Computed values

cubic ZrO2(111) on MoTe2 monolayer by r2SCAN+rVV10 (remark: this method missed its lab check) -> zero-frequency relative permittivity of the film's bulk crystal in the out-of-plane direction 37.8, bulk-crystal electronic permittivity of the film material in the film's out-of-plane direction 5.33
crystalline Ta3Pt/a-Al2O3 interface, with 4.5 O/nm² at the interface by r2SCAN with HSE06 band edges (remark: a learned potential made the glass; doubtful) -> p-type SBH 4.177 eV
Rh2Sb/β-Ga2O3(100) by r²SCAN -> interfacial energy 1.36 J/m2
P63/mmc Ta4AlC3(0001) on R-3c FeBO3(0001) by r2SCAN+rVV10 (remark: this method failed a lab check: work of separation) -> separation work 2.83 J/m2